First-principles data

When a Zn atom (bonded to 4 O; 3.60 Å from the defect) at an O vacancy holding one H (charge +1; as H on metal; the missing O was bonded to 1 In and 3 Zn; nearest metals Zn at 1.9 Å, In at 1.9 Å, Zn at 2.0 Å, Zn at 3.1 Å and Zn at 3.2 Å) in amorphous InGaZnO4 of low density (4.75 g/cm³) is calculated with HSE06 on r2SCAN geometries (remark: such values missed their lab check; a learned potential made the glass), the ⁶⁷Zn quadrupolar coupling constant C_Q is 38.9 MHz.